First-principles data

According to BEEF-vdW, Au1 La5 Sn2(100) (space group Pbam) (12.1 Å thin film) (remark: doubtful: it includes the strain energy of another functional's geometry) has a surface energy per unit area of 0.84 J/m^2.